Computed values

formula & space group & case & method & remark & atomic volume [A^3/atom] \\
\hline
V2SiO5 & I41/amd & -1.5% uniaxial strain along [001] & MACE-MPA-0 (machine-learned potential) & - & 12 \\
GaInSe$_2$ & P2$_1$/m & - & HSE06 & - & 32 \\
Ti$_3$TaC$_2$N$_2$ & P$\bar{6}$m2 & - & PBEsol & - & 10 \\
Sc2SbTe & P4/mmm & - & PET-OMAD-S (machine-learned potential) & - & 24 \\
ZnHgS$_2$ & Pna2$_1$ & +1% biaxial strain in the (001) plane & PBEsol & - & 22 \\
MgTi$_3$N$_2$ & P6$_3$/mmc & - & PET-MAD-S 1.6 (machine-learned potential) & - & 13 \\
BaAs$_3$ & C2/m & - & HISS+SOC & - & 28 \\
Be$_4$NaAs$_3$ & P4/mmm & - & MACE-MPA-0+D3(BJ) (machine-learned potential) & - & 16 \\
Ba2CrNbSO5 & I4mm & - & r²SCAN & not the ground state & 15 \\
MoPt2Ni & P4/mmm & - & LDA & doubtful & 14 \\
Cd4SSe3 & P-43m & - & PBEsol+U & - & 27 \\
ScAt$_3$ & Cmcm & - & r2SCAN+D3(BJ) & - & 41 \\